DFT results

HSE06 gives a (001)-oriented slab of manganese dioxide (about 10 Å thick, with sulfur in place of the outermost oxygen) (remark: doubtful) a calculated band gap of 0.92 eV.